r2SCAN+rVV10 run on Ti3AlB4 in Pmmm, neutral B vacancy (8-fold site), 32-atom cell, from the pure elements finished: defect formation energy = 3.0 eV
optB88-vdW run on Au6Ag2Ge in Cmmm, neutral Au-on-Ag antisite defect, 27-atom cell, chemical potentials of the pure elements (remark: doubtful: it includes the strain energy of another functional's geometry) finished: defect formation energy = 0.1 eV
DFT-PBEsol run on GaGe2Sb in I-42d, neutral Li interstitial, 32-atom cell, from the pure elements finished: defect formation energy = -0.2 eV
GAM run on W2Ir9Pt in P4/mmm, neutral Ir-on-Pt antisite, 48-atom cell, from the pure elements (remark: doubtful: it includes the strain energy of another functional's geometry) finished: defect formation energy = 0.1 eV
MACE-MPA-0 (machine-learned potential) run on Y3ScIn4 in P4/mmm, neutral In-on-Y antisite defect (8-fold site), 32-atom cell, chemical potentials of the pure elements finished: defect formation energy = 1.1 eV
DFT (r2SCAN) run on Y3Sc2In2N7 in R3m, neutral Y-on-Sc antisite defect (site 2 of 2), 42-atom cell, chemical potentials of the pure elements finished: defect formation energy = 0.3 eV
PET-OMAD-S (machine-learned potential) run on MgRuIrGe in F-43m, neutral Ru-on-Ir antisite defect, 32-atom cell, chemical potentials of the pure elements finished: defect formation energy = 0.6 eV
r2SCAN+rVV10 run on TaMoCo5Al in Amm2, neutral Co vacancy defect (site 3 of 3), 32-atom cell, chemical potentials of the pure elements finished: defect formation energy = 0.9 eV
DFT (r2SCAN) run on ScZn2BiO6 in R3, neutral Sc-on-Zn antisite defect (site 1 of 2), 40-atom cell, chemical potentials of the pure elements finished: defect formation energy = -5.5 eV
MS0 run on CdHg4Se3Te2 in Cm, neutral Hg vacancy defect (site 1 of 4), 30-atom cell, chemical potentials of the pure elements (remark: doubtful: it includes the strain energy of another functional's geometry) finished: defect formation energy = 2.0 eV
PET-OMat-S (machine-learned potential) run on ZnCrAlS4 in Imma, neutral S vacancy defect (next to 1 Al, 2 Cr and 1 Zn), 28-atom cell, chemical potentials of the pure elements finished: defect formation energy = 3.2 eV
hybrid DFT (HSE06) run on Sc3P2Bi in P63/mmc, neutral Sc-on-Bi antisite, 36-atom cell, from the pure elements (remark: doubtful: it includes the strain energy of another functional's geometry) finished: defect formation energy = 2.7 eV
PET-OMAD-S (machine-learned potential) run on Sc4AuGa3 in P4/mmm, neutral Au-on-Ga antisite defect (site 2 of 2), 32-atom cell, chemical potentials of the pure elements finished: defect formation energy = -0.4 eV
r2SCAN+rVV10 run on CoCN2 in P63/mmc, neutral interstitial H atom, 32-atom cell, chemical potentials of the pure elements (remark: doubtful: it includes the strain energy of another functional's geometry) finished: defect formation energy = -0.9 eV
DFT (r2SCAN) run on InAlAsSb in R3m, neutral Sb-on-Al antisite defect, 28-atom cell, chemical potentials of the pure elements finished: defect formation energy = 2.4 eV
r2SCAN+D3(BJ)-ATM run on Ca2Rh3Zn in R-3m, neutral Ca vacancy defect, 24-atom cell, chemical potentials of the pure elements finished: defect formation energy = 2.9 eV
DFT-PBEsol run on MnO2 in Fd-3m, neutral interstitial F atom, supercell of 24 atoms, under oxygen-rich conditions (remark: not the ground state) finished: defect formation energy = 1.5 eV
r2SCAN+SOC run on Au2Ag7InSn2 in P3m1, neutral Au vacancy defect (next to 6 Ag and 6 Au), 48-atom cell, chemical potentials of the pure elements (remark: doubtful: it includes the strain energy of another functional's geometry) finished: defect formation energy = 0.7 eV
DFT (r2SCAN) run on Ti2Rh in Cmcm, neutral Ti vacancy (next to 6 Rh and 8 Ti), 36-atom cell, Ti-rich finished: defect formation energy = 2.5 eV
DFT (r2SCAN) run on InAl2PSb2 in P3m1, neutral P vacancy defect, 54-atom cell, chemical potentials of the pure elements finished: defect formation energy = 2.1 eV
PET-OMat-S (machine-learned potential) run on Cu14ZnGe in Amm2, neutral Cu vacancy defect (site 3 of 7), 48-atom cell, chemical potentials of the pure elements finished: defect formation energy = 1.0 eV
DFT (r2SCAN) run on Zr4CuP in P4/mcc, neutral Cu vacancy, 24-atom cell, from the pure elements finished: defect formation energy = 1.4 eV
r2SCAN+SOC run on Y4SiSeS2 in P2/m, neutral S vacancy defect (site 1 of 2), 32-atom cell, chemical potentials of the pure elements (remark: doubtful: it includes the strain energy of another functional's geometry) finished: defect formation energy = 5.0 eV
DFT (LDA) run on Ag3Al5 in P2/m, neutral Al vacancy defect (next to 3 Ag and 9 Al), supercell of 32 atoms, under silver-rich conditions (remark: doubtful: it includes the strain energy of another functional's geometry) finished: defect formation energy = 0.9 eV
PET-OMat-S (machine-learned potential) run on Ba4SeTe3 in Pmmm, neutral Ba vacancy defect (site 1 of 3), 32-atom cell, chemical potentials of the pure elements finished: defect formation energy = 5.5 eV
N12 run on In4Se3S in P-3m1, neutral Se vacancy defect (site 1 of 3), 48-atom cell, chemical potentials of the pure elements (remark: doubtful: it includes the strain energy of another functional's geometry) finished: defect formation energy = 2.1 eV
hybrid DFT (HSE06) run on Ru4Rh5 in I4/mmm, neutral Rh vacancy (next to 6 Rh and 6 Ru), 27-atom cell, Rh-rich (remark: doubtful: it includes the strain energy of another functional's geometry) finished: defect formation energy = 2.9 eV
DFT (r2SCAN) run on Zr5RuSb3 in P63/mcm, neutral Ru vacancy, 36-atom cell, from the pure elements finished: defect formation energy = 0.4 eV
TM run on Ni7Al3 in C2/m, neutral Al-on-Ni antisite defect (site 2 of 4), supercell of 30 atoms, under nickel-rich conditions (remark: doubtful: it includes the strain energy of another functional's geometry) finished: defect formation energy = 1.6 eV
DFT-PBEsol run on Ag12CuIn3 in P4/mmm, neutral In vacancy defect (site 1 of 2), 32-atom cell, chemical potentials of the pure elements (remark: doubtful) finished: defect formation energy = 1.1 eV
DFT (r2SCAN) run on Pt7PdGe3Si5 in Pm, neutral Pt vacancy (next to 1 Ge, 4 Pt and 5 Si), 32-atom cell, from the pure elements finished: defect formation energy = 1.9 eV
DFT-PBEsol run on In2PAs in Pmm2, neutral In vacancy defect (site 1 of 5), 32-atom cell, chemical potentials of the pure elements (remark: doubtful) finished: defect formation energy = 3.0 eV